Computed values

formula, space group, system, theory, result
GaSeZr, P4/nmm, "S_Se, 1 out of 8", SCAN, average DOS within approximately ±0.4 eV of the Fermi level 0.475 states/eV per atom
Bi9CaLa2, P4/mmm, "Va_La×, 24-atom host supercell", DFT-r2SCAN, average DOS within approximately ±0.4 eV of the Fermi level 0.584 states/eV per atom
AgIrMo2Ru10W2, Imm2, -, HISS, average DOS within approximately ±0.4 eV of the Fermi level 0.408 states/eV per atom; alloy formation enthalpy from the Amm2 parent compounds WMoRu5Ag and WMoRu5Ir -16.57 meV/atom
Pt3Ru4, I4/mmm, "Ru_Pt× (next to 8 Pt and 4 Ru), 35-atom host supercell", DFT-PBEsol, average DOS within approximately ±0.4 eV of the Fermi level 0.930 states/eV per atom
ZrTi2VN4, F222, "neutral Zr vacancy, 32-atom cell", r2SCAN+rVV10, average DOS within approximately ±0.4 eV of the Fermi level 0.314 states/eV per atom; total spin moment per cell 0.001 μ_B; largest atomic spin magnetic moment 1.655 μ_B
AgCo4Se8, F-43m, -, r2SCAN+rVV10, average DOS within approximately ±0.4 eV of the Fermi level 0.531 states/eV per atom
As3GeLa2Pd4, C222, "P_As (5-fold site), 1 out of 9", SG4, average DOS within approximately ±0.4 eV of the Fermi level 0.434 states/eV per atom
Ag2Al3CuW2, P4mm, -, DFT (LDA), average DOS within approximately ±0.4 eV of the Fermi level 0.604 states/eV per atom
Ag2AlCuSc4, R-3m, "Au_Ag, 1 out of 8", vdW-DF3-opt1, average DOS within approximately ±0.4 eV of the Fermi level 0.888 states/eV per atom
CaLa2Pt2, P4/mbm, -, r2SCAN+SOC, average DOS within approximately ±0.4 eV of the Fermi level 0.764 states/eV per atom
RhRuTe4, P21/c, "Rh_Ru×, 24-atom host supercell", DFT-PBEsol, average DOS within approximately ±0.4 eV of the Fermi level 0.556 states/eV per atom
MoN6TaW4, P3m1, -, r2SCAN+SOC, average DOS within approximately ±0.4 eV of the Fermi level 0.639 states/eV per atom
AuMgY4Zn2, R-3m, -, DFT-HSE06, average DOS within approximately ±0.4 eV of the Fermi level 0.562 states/eV per atom
C7Nb2Ta2V3, R-3m, "Pb_V (site 2 of 2), 16.7% Pb substitution", BEEF-vdW, average DOS within approximately ±0.4 eV of the Fermi level 0.441 states/eV per atom
Sb4Zr3, I4/mmm, -, DFT-r2SCAN, average DOS within approximately ±0.4 eV of the Fermi level 0.473 states/eV per atom
Sr2IrGe, R3m, -, vdW-DF3-opt1, average DOS within approximately ±0.4 eV of the Fermi level 0.820 states/eV per atom